Computed values

gas-phase dissociative ionization e⁻ + SiF2(NHtBu) → SiF2⁺ + NHtBu + 2 e⁻ by r²SCAN-D4//ωB97X-D3(BJ) (remark: not checked against measurements) => E<sub>th</sub> (thermochemical, 0 K) 12.93 eV
the gas-phase dissociative electron attachment e⁻ + SiH2(OSiH3) → SiH(OSiH3) + H⁻ by CCSD(T)//ωB97X-D3(BJ) (remark: not checked against measurements) => E<sub>th</sub> (thermochemical, 0 K) 1.69 eV
gas-phase negative ion formation via e⁻ + CrO<sub>2</sub>Cl → CrOCl⁻ + O by r²SCAN-D4//ωB97X-D3(BJ) (remark: not checked against measurements; the double hybrid and the other functionals disagree) => E<sub>th</sub> (thermochemical, 0 K) 3.28 eV
gas-phase ion-pair formation e⁻ + AlH(NHtBu) → Al(NHtBu)⁺ + H⁻ + e⁻ by r²SCAN-D4//ωB97X-D3(BJ) (remark: not checked against measurements) => E<sub>th</sub> (thermochemical, 0 K) 8.85 eV
gas-phase dissociative ionization e⁻ + allyl → CH2=C=CH2⁺ + H + 2 e⁻, parent molecule: allyl radical by CCSD(T)//ωB97X-D3(BJ) (remark: not checked against measurements) => E<sub>th</sub> (thermochemical, 0 K) 12.06 eV
gas-phase dissociative ionization e⁻ + GaMe(NH3) → Ga(NH3) + CH3⁺ + 2 e⁻ by ωB97M-V//ωB97X-D3(BJ) (remark: not checked against measurements) => E<sub>th</sub> (thermochemical, 0 K) 12.38 eV
the gas-phase ion-pair formation e⁻ + Rh(acac)(CO) → Rh(acac)⁻ + CO⁺ + e⁻, acac: acetylacetonato by r²SCAN-D4//ωB97X-D3(BJ) (remark: not checked against measurements; a ground state's spin is unsure) => E<sub>th</sub> (thermochemical, 0 K) 15.78 eV
gas-phase reaction e + Rh(NH<sub>2</sub>) → Rh⁺ + NH<sub>2</sub> + 2e by CCSD(T)//ωB97X-D3(BJ) (remark: not checked against measurements; an atom's spin-orbit lowering may be too small) => E<sub>th</sub> (thermochemical, 0 K) 9.98 eV
the gas-phase dissociative electron attachment e⁻ + CoCl2(AsH3) → CoCl2⁻ + AsH3 by r²SCAN-D4//ωB97X-D3(BJ) (remark: not checked against measurements) => E<sub>th</sub> (thermochemical, 0 K) -1.93 eV
Cl⁻ formation from gaseous CrO<sub>2</sub>Cl<sub>2</sub> by electron-induced ion-pair dissociation, leaving CrO<sub>2</sub>Cl⁺ by ωB97M-V//ωB97X-D3(BJ) (remark: not checked against measurements) => E<sub>th</sub> (thermochemical, 0 K) 9.96 eV
gas-phase reaction e + BeBr<sub>2</sub> → BeBr + Br⁺ + 2e by PBE0-D3(BJ)//ωB97X-D3(BJ) (remark: not checked against measurements) => E<sub>th</sub> (thermochemical, 0 K) 16.47 eV
gas-phase EI fragmentation SnCl(OH)<sub>2</sub> + e⁻ → [Sn(OH)<sub>2</sub>]⁺ + Cl + 2e⁻ by ωB97M-V//ωB97X-D3(BJ) (remark: not checked against measurements) => E<sub>th</sub> (thermochemical, 0 K) 11.29 eV
F⁻ formation from gaseous NiOF by electron-induced ion-pair dissociation, leaving NiO⁺ by PBE0-D3(BJ)//ωB97X-D3(BJ) (remark: not checked against measurements) => E<sub>th</sub> (thermochemical, 0 K) 10.40 eV
gas-phase EI fragmentation CF<sub>3</sub>Cl + e⁻ → [CF<sub>2</sub>Cl]⁺ + F + 2e⁻ by CCSD(T)//ωB97X-D3(BJ) => E<sub>th</sub> (thermochemical, 0 K) 13.75 eV
gas-phase reaction e + AlH(CF<sub>3</sub>) → Al(CF<sub>3</sub>) + H⁺ + 2e by ωB97M-V//ωB97X-D3(BJ) (remark: not checked against measurements) => E<sub>th</sub> (thermochemical, 0 K) 15.17 eV
the gas-phase ion-pair formation e⁻ + SiFBr → SiBr⁺ + F⁻ + e⁻ by r²SCAN-D4//ωB97X-D3(BJ) (remark: not checked against measurements) => E<sub>th</sub> (thermochemical, 0 K) 10.31 eV